First-principles data

Compound  Symmetry  Theory  net spin moment [μB per atom]
BaRh2B2H  I4mm  r2SCAN  0.0
Pt3Ge  I4/mcm  r2SCAN  0.0